tetragonal lithium bromide (P4_2/mnm), tellurium at the bromine position, substitution level 1/16 by GGA-PBEsol => net spin moment of the cell 0.998 μB, largest spin moment on one atom 0.426 μB
trigonal HfSnSe4 (hafnium tin selenide) (P-3m1), gallium at the tin position, substitution level 1/6 by rev-vdW-DF2 (remark: doubtful: the moment doesn't fit the electron count, so bands are partly filled on this k-mesh) => net spin moment of the cell 0.696 μB, largest spin moment on one atom 0.066 μB
tetragonal TiPt8 intermetallic (I4/mmm), gold at the platinum position (next to 11 Pt and 1 Ti), doped with 4.17% gold by r²SCAN => density of states within about 0.4 eV of the Fermi level 0.798 states/eV per atom
NiAs-type magnesium telluride, silicon at the tellurium position, substitution level 1/24 by HSE => lattice constant a 4.172 Å, lattice constant c 6.883 Å, mean distance from the doped site to its 6 nearest neighbours 2.878 Å, change in volume per atom -0.560 %
rhombohedral Ag4Cu3Al intermetallic (R3m) by r²SCAN => density of states within about 0.2 eV of the Fermi level 0.278 states/eV per atom
tetragonal V2NiAu intermetallic (P4/mmm), neutral missing gold atom, supercell size: 32 atoms, reference: pure elements by r²SCAN => defect formation energy 2.6 eV
trigonal Cd7ZnS5Se3 (P3m1), neutral cadmium interstitial, supercell size: 48 atoms, reference: pure elements by GGA-PBEsol => defect formation energy 1.9 eV
cubic MgZrPdAg intermetallic (F-43m), neutral magnesium antisite on the zirconium site, 32 atoms/cell by rev-vdW-DF2 => density of states within about 0.4 eV of the Fermi level 0.645 states/eV per atom